First-principles data

AgAuSc(110) slab (No. 107), 5.0 Å thick film by PBEsol -> surface energy 1.25 J/m²
Zr2Ti2C3 (C2/m), (001) surface, 5.3 Å film by PBEsol -> surface energy 2.24 J/m²
LaLi3As2(10-10) slab (No. 164), 18.7 Å thick film by LDA (remark: doubtful: it includes the strain energy of another functional's geometry) -> surface energy 1.21 J/m²
BiInMg(110) slab (No. 216), 12.4 Å thick film by WC (remark: doubtful: it includes the strain energy of another functional's geometry) -> surface energy 0.55 J/m²
ZrCd (P4/nmm), (110) surface, 6.5 Å film by r²SCAN+rVV10 -> surface energy 1.65 J/m²
Sn2ZnTm(101) slab (No. 129), 4.0 Å thick film by PBEsol -> surface energy 0.77 J/m²
Rh2YCa(110) slab (No. 123), 4.8 Å thick film by PET-OMat-S (machine-learned potential) -> surface energy 0.95 J/m²
ZnNiCoTi(100) slab (No. 119), 7.7 Å thick film by PBEsol -> surface energy 2.39 J/m²
PdCoSi(100) slab (No. 129), 3.5 Å thick film by r²SCAN+rVV10 (remark: doubtful: it includes the strain energy of another functional's geometry) -> surface energy 2.17 J/m²
MoVSi(10-10) slab (No. 189), 23.0 Å thick film by r²SCAN+SOC (remark: doubtful: it includes the strain energy of another functional's geometry) -> surface energy 2.61 J/m²
Zr4C2SbS(11-20) slab (No. 187), 8.5 Å thick film by PET-OMat-S (machine-learned potential) -> surface energy 1.81 J/m²
Mg2Y (I41/amd), (001) surface, 20.6 Å film by LDA (remark: doubtful: it includes the strain energy of another functional's geometry) -> surface energy 1.00 J/m²
PdHfSi(010) slab (No. 11), 5.8 Å thick film by MACE-MPA-0 (machine-learned potential) -> surface energy 2.06 J/m²
Y6SiTe3S2(010) slab (No. 12), 12.2 Å thick film by r²SCAN -> surface energy 0.88 J/m²
HgFr2F2Cl2(001) slab (No. 139), 8.0 Å thick film by r²SCAN -> surface energy 0.05 J/m²
AlAu(001) slab (No. 129), 10.5 Å thick film by LDA (remark: doubtful: it includes the strain energy of another functional's geometry) -> surface energy 1.08 J/m²
TiNb5C6(010) slab (No. 12), 14.1 Å thick film by BEEF-vdW (remark: doubtful: it includes the strain energy of another functional's geometry) -> surface energy 3.20 J/m²
MoTa(010) slab (No. 12), 9.0 Å thick film by r²SCAN -> surface energy 2.89 J/m²
Ag5Pd6Mg(010) slab (No. 65), 12.0 Å thick film by PBEsol -> surface energy 1.44 J/m²
RhKTe2(11-20) slab (No. 160), 4.1 Å thick film by SevenNet-l3i5 (machine-learned potential) -> surface energy 0.31 J/m²
orthorhombic InAgSe2(010) slab, 17.1 Å thick film by PBEsol -> surface energy 0.30 J/m²
Cu3Ni(11-20) slab (No. 187), 3.7 Å thick film by PET-OMat-S (machine-learned potential) -> surface energy 1.88 J/m²
Ti2RuNiGe2 (Pmn21), (100) surface, 11.4 Å film by r²SCAN -> surface energy 2.19 J/m²
AlCe(110) slab (No. 63), 20.2 Å thick film by CHGNet 0.3.0 (machine-learned potential) -> surface energy 0.71 J/m²
In8Ag3Au(111) slab (No. 221), 11.4 Å thick film by r²SCAN (remark: doubtful) -> surface energy 0.57 J/m²
YPt2GaSi (P4/nmm), (100) surface, 6.2 Å film by BEEF-vdW (remark: doubtful: it includes the strain energy of another functional's geometry) -> surface energy 1.29 J/m²
PdCo4Hf5(101) slab (No. 123), 9.2 Å thick film by PBEsol+SOC (remark: doubtful: it includes the strain energy of another functional's geometry) -> surface energy 2.44 J/m²
CuPdHfSi2(100) slab (No. 119), 7.5 Å thick film by PET-OMat-S (machine-learned potential) -> surface energy 1.74 J/m²
YLi3As2(11-20) slab (No. 164), 12.6 Å thick film by HSE06 -> surface energy 0.93 J/m²
UAg2Tl2Se4 (C2/m), (010) surface, 6.3 Å film by PET-OMat-S (machine-learned potential) -> surface energy 0.39 J/m²
CuPt2Co(110) slab (No. 123), 5.7 Å thick film by LDA (remark: doubtful: it includes the strain energy of another functional's geometry) -> surface energy 2.93 J/m²
UAsS(100) slab (No. 129), 7.6 Å thick film by PBEsol -> surface energy 1.34 J/m²